Simulation summary

With BEEF-vdW, we obtain for intermetallic Fe2ZnAl [I4/mmm, tetragonal] (spin polarization neglected) an electronic DOS in a window of about ±0.4 eV centered on the Fermi energy of 1.622 states/eV per atom and an energy relative to the ferromagnetically initialized state of 412.0 meV per Fe atom.
Calculations on Ti6Ga2S (titanium gallium sulfide) [Fm-3m, cubic] with HISS+SOC (remark: doubtful: the gap is so narrow that the bands may be crossed or inverted) yield a calculated band gap E_g of 0.03 eV.